When Al on In's site in bixbyite In2O3 [Ia-3] (charge +1, spin 1/2, on the In site with 6 O at a mean 2.19 Å, about C2 symmetry, nucleus: In with 6 O at 2.16 to 2.33 Å, 2.33 Å from the atom with the most spin, mean of 2 alike) is calculated with DD-PBE0 on HSE06 geometries (remark: the isotropic part lacks core polarization), the isotropic ¹¹⁵In hyperfine coupling a is -36.6 MHz and the axial ¹¹⁵In hyperfine coupling b (A∥ = a + 2b) is -1.44 MHz.
We ran HSE06 on a Si dopant on a Ga site neighboring a Ga vacancy defect (Si_Ga–Vac_Ga) in IGZO (InGaZnO4) [P2/m] (Ga and Zn ordered in rows, charge -1, spin 1/2, about C1 symmetry, nucleus: In with 6 O at 2.09 to 2.29 Å, 4.83 Å from the atom with the most spin) (remark: this charge is never the stable one; the isotropic part lacks core polarization) and found that its isotropic ¹¹⁵In hyperfine coupling a is -12.4 MHz and its axial ¹¹⁵In hyperfine coupling b (A∥ = a + 2b) is 0.41 MHz.